First-principles data

| crystal | symmetry | functional | electronic density of states N(EF) with SO coupling [per eV per atom] |
|---|---|---|---|
| BaMg2Sn2 | P4/nmm | r²SCAN | 0.17 |